Crystal	Space group	System	Functional	Remark	Result
ordered Sc<sub>0.75</sub>In<sub>0.25</sub>N	Fmmm	C-on-N substitution (site 2 of 3), 1/16 substitution	LDA	doubtful	cell spin magnetic moment 0.012 μB; largest atomic spin magnetic moment 0.003 μB
K2SeS2	Cc	P substituting for Se, 1 in 6	LDA	-	cell spin magnetic moment 1 μB; largest atomic spin magnetic moment 0.445 μB
ordered Ge<sub>0.5</sub>Si<sub>0.5</sub>O<sub>2</sub>	P2<sub>1</sub>	P-on-O substitution (site 1 of 4), 1/16 substitution	GGA-PBEsol	-	cell spin magnetic moment 1 μB; largest atomic spin magnetic moment 0.357 μB
LiH<sub>2</sub>OBr	Cmcm	Te-on-Br substitution, 25% Te substitution	WC	doubtful	cell spin magnetic moment 0.167 μB; largest atomic spin magnetic moment 0.054 μB
wurtzite AlAs	P63mc	neutral As interstitial, 36-atom cell	GGA-PBEsol	doubtful	cell spin magnetic moment 0.500 μB; largest atomic spin magnetic moment 0.054 μB
magnesium metavanadate	C2/m	neutral O vacancy (3-fold site), simulation box of 27 atoms	GGA-PBE	-	cell spin magnetic moment 2 μB
gallium monophosphide	-	neutral P vacancy, simulation box of 32 atoms	PBE+D3	doubtful	cell spin magnetic moment 0.000 μB; largest atomic spin magnetic moment 0.000 μB
ordered BaTi<sub>0.5</sub>Zr<sub>0.5</sub>O<sub>3</sub>	Fm-3m	Bi-on-Zr substitution, 1/4 substitution	r²SCAN	doubtful	cell spin magnetic moment 0.407 μB; largest atomic spin magnetic moment 0.084 μB
CdMnTe<sub>2</sub>	Cm	neutral Te vacancy (next to 3 Cd and 1 Mn), simulation box of 32 atoms	GGA-PBEsol	-	cell spin magnetic moment 0.000 μB; largest atomic spin magnetic moment 4.136 μB
silver hydrogen difluoride	R-3m	O-on-F substitution, 1/16 substitution	r²SCAN	-	cell spin magnetic moment 1 μB; largest atomic spin magnetic moment 0.181 μB
ordered Si<sub>0.5</sub>Ge<sub>0.25</sub>Sn<sub>0.25</sub>	P3m1	Al-on-Si substitution (next to 1 Si and 3 Sn), 1/18 substitution	GGA-PBE	doubtful	cell spin magnetic moment 0.497 μB; largest atomic spin magnetic moment 0.032 μB
ordered MgGe<sub>0.5</sub>Si<sub>0.5</sub>N<sub>2</sub>	Pc	neutral N vacancy (site 3 of 4), simulation box of 32 atoms	revPBE+D3(BJ)	-	cell spin magnetic moment 1 μB; largest atomic spin magnetic moment 0.138 μB
ordered In<sub>0.5</sub>Al<sub>0.5</sub>P<sub>0.5</sub>As<sub>0.5</sub>	P3m1	neutral As vacancy (next to 3 Al and 1 In), simulation box of 36 atoms	r²SCAN	doubtful	cell spin magnetic moment 0.334 μB; largest atomic spin magnetic moment 0.028 μB
ordered Sc<sub>0.25</sub>Ga<sub>0.25</sub>Al<sub>0.5</sub>N	Pmm2	Cd-on-Al substitution (site 3 of 4), 25% Cd substitution	RPBE	doubtful	cell spin magnetic moment 0.186 μB; largest atomic spin magnetic moment 0.067 μB
carbon	-	B substitutional in a sheet, 1/32 substitution	PW91	doubtful: the moment doesn't fit the electron count, so bands are partly filled on this k-mesh	cell spin magnetic moment 0.555 μB; largest atomic spin magnetic moment 0.016 μB
cadmium dibromide	-	In-on-Cd substitution in a sheet, 1/12 substitution	r²SCAN	-	cell spin magnetic moment 1 μB; largest atomic spin magnetic moment 0.344 μB
KLaTi<sub>2</sub>O<sub>6</sub>	P4/mmm	Ba-on-La substitution, 1/4 substitution	WC	doubtful	cell spin magnetic moment 0.492 μB; largest atomic spin magnetic moment 0.030 μB
potassium orthomolybdate	Fd-3m	vanadium-on-Mo substitution, 12.5% V substitution	r²SCAN	-	cell spin magnetic moment 1 μB; largest atomic spin magnetic moment 0.241 μB
Ga<sub>5</sub>AlN<sub>6</sub>	Cm	neutral Ga vacancy (site 1 of 5), simulation box of 24 atoms	LDA	doubtful: the moment doesn't fit the electron count, so bands are partly filled on this k-mesh	cell spin magnetic moment 2.726 μB; largest atomic spin magnetic moment 0.242 μB
In3GaAlSb5	R3m	Hf substituting for In (site 2 of 3), 1 in 12	GGA-PBEsol	doubtful: the moment doesn't fit the electron count, so bands are partly filled on this k-mesh	cell spin magnetic moment 0.738 μB; largest atomic spin magnetic moment 0.230 μB
WO3	Pm-3m	neutral W interstitial, 32-atom cell	GGA-PBEsol	doubtful: the moment doesn't fit the electron count, so bands are partly filled on this k-mesh	cell spin magnetic moment 3.027 μB; largest atomic spin magnetic moment 1.737 μB
ordered Sc<sub>2</sub>S<sub>1.5</sub>Se<sub>1.5</sub>	-	neutral S vacancy (3-fold site) in a sheet, simulation box of 20 atoms	r²SCAN	doubtful	cell spin magnetic moment 0.331 μB; largest atomic spin magnetic moment 0.055 μB
MgZn3Te4	P-43m	Ga substituting for Zn, 8.33% Ga	PBE+D3(BJ)	doubtful	cell spin magnetic moment 0.490 μB; largest atomic spin magnetic moment 0.119 μB
GaAlAsSb	P3m1	Ti substituting for Al, 1 in 9	SCAN	doubtful: the moment doesn't fit the electron count, so bands are partly filled on this k-mesh	cell spin magnetic moment 0.750 μB; largest atomic spin magnetic moment 0.669 μB